{"formula": "Si₀.₅Ge₀.₅(100) with every dimer's Si capped by OH and its Ge by H, the OH groups on alternate sides of the row", "case": "band of the symmetric C-H stretch of CH3 bonded to Si (3 modes per cell) at the reacting site after the step O-H* + SiMe3(NMe2) → O-SiMe3* + HNMe2, A_cell = 1.2 nm²", "xc": "r2SCAN+rVV10", "remark": "one random arrangement of the alloy; the product may have lower forms", "average length of the stretching bonds [angstrom]": 1.095, "Cartesian interatomic force constant along the bond [eV/Å²]": 29.8}
{"formula": "Ru2Al3", "sg": "I4/mmm", "case": "Hf migration by the vacancy mechanism, starting from Hf on Ru's site and a vacancy of Ru, whose lowest pair has Hf moved to Al's site", "xc": "optB86b-vdW on r2SCAN geometries", "remark": "not checked against measurements; the host rearranges differently round the pair and the lone vacancy", "solute–vacancy binding energy (positive = attractive) [eV]": 0.27}
{"formula": "Co_2 on clean Si(100)-p(2×2) with buckled dimers", "case": "lowest-energy structure found, unreacted with the surface", "xc": "r2SCAN+rVV10", "remark": "this method missed its lab check; an atom lies within the surface; the lowest form lies wholly beneath the top layer; rests on an intact structure that is metastable against reacting with the surface; the flat form isn't level", "cohesive energy per atom of the adsorbed cluster, including its bonding to the surface, vs. free atoms (positive = bound) [eV]": 3.84}
{"formula": "amorphous In-Ga-Zn oxide (In:Ga:Zn = 1:4:1)", "case": "Ga atom (bonded to 5 O; to 4 O without the defect; 2.66 Å from the defect) at interstitial H (charge -1; as a hydroxyl; nearest metals Ga at 2.5 Å, Ga at 2.7 Å, In at 2.7 Å, In at 2.7 Å and Zn at 2.8 Å)", "xc": "LAK on r2SCAN geometries", "remark": "such values missed their lab check; a learned potential made the glass; metals trap two of the electrons, and in HSE06 such forms are almost never as stable as charge +1; includes a lasting rearrangement of the glass; the sign means little, as η is near 1", "C_Q(⁷¹Ga) [MHz]": -15.3}
{"formula": "one gallium atom on free-standing monolayer 1H-WSe₂ with a vacancy of one tungsten and three of its selenium neighbours (cut from the upper face)", "case": "at its adsorption site for approach from above", "xc": "r2SCAN+rVV10", "QB(Ga) [e]": 0.36, "local magnetic moment on the Ga atom from Hirshfeld partitioning [μ_B]": 0.03, "net spin magnetization [μ_B]": 1, "d_min(Ga–Se) [angstrom]": 3.01, "d_min(Ga–W) [angstrom]": 3.03}
{"formula": "amorphous oxide with a metal composition of In:Ga:Zn = 5:1:6", "case": "O atom (bonded to 2 In and 2 Zn; 3.63 Å from the defect) at an O vacancy holding one H (charge -1; as H on metal; the missing O was bonded to 2 In and 1 Ga; nearest metals Ga at 1.6 Å, In at 1.7 Å, In at 2.4 Å, Zn at 3.3 Å and Zn at 3.7 Å)", "xc": "HSE06 on r2SCAN geometries", "remark": "such values missed their lab check; a learned potential made the glass; it may ionize in a larger cell; metals trap two of the electrons, and in HSE06 such forms are almost never as stable as charge +1", "¹⁷O quadrupolar coupling constant C_Q [MHz]": 4.51}
{"formula": "NbSi₂ (niobium disilicide)", "sg": "P6₂22", "case": "Mn at the Si position (Mn_Si)", "xc": "RPBE on r2SCAN geometries", "remark": "not checked against measurements", "solution energy of Mn relative to bulk Mn and bulk Si [eV]": 1.26}
{"formula": "ferroelectric orthorhombic hafnium(IV) oxide", "case": "O self-interstitial neighboring Zr at the Hf position (Oᵢ–Zr_Hf), charge +1, spin 1/2, about C1 symmetry, nucleus: O with 1 O at 1.31 Å, 1 Hf at 2.14 Å and 1 Zr at 2.20 Å, part of the defect and with the most spin", "xc": "DFT-HSE06", "remark": "this charge is never the stable one; the electron may be partly the host's own", "smallest-magnitude principal value of the ¹⁷O hyperfine tensor [MHz]": 43.7, "principal component of A(¹⁷O) with the second-largest magnitude [MHz]": 46.6, "¹⁷O A-tensor eigenvalue of largest magnitude [MHz]": -224, "core-polarization contribution to the ¹⁷O isotropic hyperfine coupling constant [MHz]": 75.1}
{"formula": "amorphous oxide with a metal composition of In:Ga:Zn = 1:2:1", "case": "O vacancy holding one H (charge 0; as H on metal; the missing O was bonded to 1 In, 1 Ga and 1 Zn; nearest metals Zn at 1.7 Å, Ga at 2.0 Å, In at 2.6 Å, Ga at 3.1 Å and Ga at 3.3 Å)", "xc": "DFT-r2SCAN", "remark": "not checked against measurements; a learned potential made the glass; it may ionize in a larger cell; this form is never the stable one in HSE06", "RMS field spread σB of the whole In, Ga and H EPR hyperfine pattern about its center of gravity [mT]": 174.0, "rms EPR linewidth ΔB_rms (whole pattern, In, Ga and H hyperfine structure, top-contributing nucleus left out) [mT]": 121.4, "spin participation number divided by the number of atoms in the cell (N ≈ 170)": 0.034}
{"formula": "Zn₂SiO₄ glass", "case": "reaction Si-O + CH3OH → Si-OCH3 + H-O of one molecule with one Si-O bond, at a representative 1.66 Å Si–O bond, with the attacked Si coordinated by 4 O, and the leaving O by 2 Si and 1 Zn at 120° and 121° to that bond", "xc": "r2SCAN+rVV10", "remark": "this method missed its lab check on reaction energies; a learned potential made the glass; other bonds change too; the search is unsure in glasses with a metal; includes a lasting rearrangement of the glass", "reaction energy ΔE referenced to the isolated molecule and the bare glass, negative if favorable [eV]": 2.21}
{"formula": "F-43m BAs containing 5.7×10²⁰ cm⁻³ of C_B defects (1.56% of B sites)", "case": "periodic dopants in the neutral charge state, lattice vectors of the r2SCAN-relaxed undoped host, spin-orbit effects omitted", "xc": "HSE06 on r2SCAN geometries", "remark": "this method missed its lab check", "calculated dopant-induced band-gap change ΔEg between host-derived band edges [eV]": -0.062}
{"formula": "4H-carborundum", "sg": "P6₃mc", "case": "interstitial Ir (Irᵢ), 4H polytype, charge 0, spin 1/2, about C1 symmetry, nucleus: Si with 4 C at 1.77 to 1.89 Å, 1.77 Å from the atom with the most spin", "xc": "DD-PBE0 on HSE06 geometries", "site spin magnetisation (Voronoi-cell integration) [electrons]": 0.029}
{"formula": "bulk crystalline CdF₂", "sg": "Fm-3m", "case": "etch reaction CdF2(s) + 2 NH3(g) → CdF2(NH3)2(g)", "xc": "rev-vdW-DF2//r2SCAN+rVV10", "remark": "only r2SCAN+rVV10 has a lab check's verdict", "ΔE_rxn per atom removed (overall reaction) [eV]": 1.16}
{"formula": "a free-standing (010) film of 6 cation layers cut from polar orthorhombic (Pca21) Hf0.5Zr0.5O2", "case": "polar axis c, Hf and Zr in alternate planes, 2×1 cell, bare, doped with 2 Y for Hf and 1 O vacancy per 53 Å² cell, dopants in the middle layers", "xc": "r2SCAN+rVV10", "remark": "not checked against measurements; includes a rearrangement of a face", "doping reaction energy (reactant: bixbyite Y₂O₃, by-product: monoclinic HfO₂) [eV per Y]": -0.143, "magnitude of the dopant-induced change in the vacuum potential step across the slab [eV]": 0.14}
{"formula": "ZrSiO₄ (zirconium(IV) silicate)", "sg": "I4₁/amd", "case": "interstitial H neighboring Al at the Si position (Hᵢ–Al_Si), charge -1, spin 1/2, about C1 symmetry, nucleus: O with 1 H at 0.98 Å, 1 Al at 1.78 Å and 2 Zr at 2.25 to 2.35 Å, 2.25 Å from the atom with the most spin", "xc": "DD-PBE0 on HSE06 geometries", "remark": "this charge is never the stable one", "¹⁷O isotropic hyperfine coupling constant [MHz]": 4.19, "A_dip(¹⁷O) (A∥ = A_iso + 2A_dip) [MHz]": -1.28, "¹⁷O nuclear quadrupole coupling e²Qq/h [MHz]": -6.29, "site spin magnetisation (Voronoi-cell integration) [electrons]": 0.029}
{"formula": "the reaction SiH2I2* → SiH2I* + I* on Ru/Si-terminated CsCl-type RuSi(110) precovered with 5.1 I per nm²", "case": "0.97 nm² cell", "xc": "optB88-vdW//rev-vdW-DF2", "remark": "not checked against measurements", "energy change of the surface reaction, each species adsorbed on its own [eV]": -0.28}
{"formula": "interstitial H near the Si(111)/Si₃N₄ interface", "case": "host a-Si₃N₄, depth from interface 1: 0.6 Å, bonded neighbors: 1 N at q = +1, 1 Si at q = -1", "xc": "DFT-HSE06", "remark": "one site in one model; a metastable level; its rebonding leaves an atom further out short of a bond; this method missed its lab check", "Fermi energy relative to the Si VBM at which charge states 0 and -1 are equally stable [eV]": 0.25, "energy from the 0/-1 defect level up to the conduction band minimum of silicon [eV]": 0.87, "(0/-1) charge transition level above the VBM of amorphous Si₃N₄ [eV]": 1.74, "(0/-1) charge transition level below the CBM of amorphous Si₃N₄ [eV]": 2.70}
{"formula": "cubic boron nitride", "case": "Inᵢ migration, path: the lowest for long-range travel, charge +1", "xc": "DFT-r2SCAN", "remark": "not checked against measurements", "migration energy ΔEm [eV]": 6.38, "ΔVm (> 0 if the migration barrier rises under compression) [Å^3]": 0.7, "biaxial strain sensitivity of the activation energy for migration, (001) plane, tension positive, signed minimum over orientations [meV/%]": -61, "strain derivative of the migration barrier for biaxial strain in the (001) plane (tensile positive), maximum over orientations [meV/%]": 29, "smallest signed change in migration barrier per unit tensile strain over all orientations, uniaxial stress along [110] [meV/%]": -193, "highest change in migration barrier per unit tensile strain over all orientations, uniaxial stress along [110] [meV/%]": 223}
{"formula": "HfO₂/SiO₂ (IL)/Si(001)", "case": "interstitial H (charge 0; spin moment 1 μB; 1.4 Å into the amorphous SiO2 from the Si/SiO2 interface at the channel's upper face; nearest its centre are H at 0.0 Å, Si at 1.5 Å and O at 2.5 Å) in a stack", "xc": "PBEsol on HSE06 geometries", "remark": "atoms' shifts narrowly missed their lab check; one small model of the interface", "change in initial-state O 1s binding energy caused by the defect at one atom 3.6 Å from its centre [eV]": 0.03, "average initial-state Si 2p BE shift due to the defect for 2 atoms 3.7 Å from its center [eV]": -0.02, "change in initial-state O 1s binding energy caused by the defect at one atom 3.7 Å from its centre [eV]": -0.01, "change in initial-state O 1s binding energy caused by the defect at one atom 3.9 Å from its centre [eV]": 0.04, "change in initial-state O 1s binding energy caused by the defect at one atom 4.0 Å from its centre [eV]": 0.00, "change in initial-state Si 2p binding energy caused by the defect at one atom 4.2 Å from its centre [eV]": 0.03}
{"formula": "Ge₄SeS₃", "sg": "P-1", "case": "Rh at the Ge position (Rh_Ge), ordered alloy, Wyckoff site 2i with 2 S and 1 Se neighbors at an average distance of 2.48 Å, chemical potentials of the pure elements", "xc": "rev-vdW-DF2 with HSE06 band edges", "remark": "a lower state may be missing; not checked against measurements", "defect formation enthalpy with the Fermi energy at midgap [eV]": 0.72, "most stable charge state with the Fermi level at midgap [e]": -1}
{"formula": "the product complex of the gas-phase ligand exchange Nb(C2H5)F4 + Zn(C2H5)2 → Nb(C2H5)2F3 + Zn(C2H5)F", "case": "singlet", "xc": "ωB97X-D3(BJ)", "Zn-F bond distance (bond that forms during the reaction) [angstrom]": 1.97, "Mayer bond order for the zinc–fluorine bond established in the course of the reaction": 0.37}
{"formula": "perovskite BaZrO3 with 1 Zr for Ba and 1 Ba vacancy in 8 formula units", "case": "lowest arrangement found, stress-free, space group Pmm2, pseudocubic axes a ≤ b ≤ c, single domain at 0 K and fixed strain", "xc": "r2SCAN+rVV10 with PBEsol's Born charges and ε∞", "remark": "this method missed its lab check; the cell is polar, so this may be a frozen ferroelectric's response", "average total (electronic + ionic) dielectric constant": 32.8, "static dielectric constant ε0 in the a direction": 29.6, "static relative permittivity along the b axis": 35.0, "εc(0)": 33.9}
{"formula": "a shorted capacitor of polar (Pca21) Hf0.5Zr0.5O2 (001) between RuAl(110) electrodes", "case": "8 cation planes thick, ordered alloy, CsCl-type RuAl strained to fit the film, abrupt single-domain model, polarization counted from cubic fluorite, with 1 O added for each outermost cation at its top interface, at the bottom electrode", "xc": "RPBE on r2SCAN+rVV10 geometries", "remark": "the same calculation in r2SCAN+rVV10 missed its lab check; an electrode reconstructed; includes any change in the interface's bonding", "electron barrier change ΔΦn upon polarization switching (away from the electrode minus toward it) [eV]": -0.15}
{"formula": "vacancy-compensated Ag-doped Hf₀.₅Zr₀.₅O₂ (monoclinic, P21/c) with 6.25% Ag on cation sites and 4.69% vacancies on O sites", "case": "zero stress, one Hf₁₅Zr₁₅Ag₂O₆₁ special quasirandom structure (SQS)", "xc": "DFT-HSE06", "remark": "not checked against measurements", "minimum pseudocubic lattice parameter [angstrom]": 5.143, "second-longest pseudocubic lattice parameter [angstrom]": 5.190, "largest of the three pseudocubic cell lengths [angstrom]": 5.325}